Calculated properties

DFT (r2SCAN) run on NbFeSi2 (Pbam) finished: net spin moment = 0.00 μB/atom
DFT (r2SCAN) run on Ba2GeN2 (P42/mbc) finished: calculated bandgap energy = 0.00 eV
r2SCAN+rVV10 run on NaMg2AlTe4 (Pc) finished: mass per unit volume = 3.75 g/cm^3, energy relative to competing phases = 32 meV/atom, cohesive energy per atom = 3.20 eV atom⁻¹
DFT (r2SCAN) run on CdIn2Zr2S8 (Imm2) finished: compression modulus = 53 GPa
DFT (r2SCAN) run on VWC2 (P63/mmc) finished: mass per unit volume = 11.16 g/cm^3, cohesive energy per atom = 7.29 eV atom⁻¹, DOS at the Fermi level = 0.418 per eV per atom
r2SCAN+rVV10, averaged at 300 K run on AlGeAsO6 (P42nm) finished: direction-averaged hole mass = 1.39 m_0
DFT (r2SCAN) run on TiSnBO3N (P3) finished: modulus of rigidity (G) = 28 GPa, Young's modulus = 70 GPa
r2SCAN, against HSE06's band edges run on BaSi6ON8 (Imm2), interstitial Cl finished: EA − EV = 2.80 eV, energy separation between the deepest defect level and the nearest band edge = 2.80 eV